DFT results

Formula; Symmetry; Theory; Magnetic moment [μB/atom]
LuGdO4; Cm; PBEsol+SOC; 1.16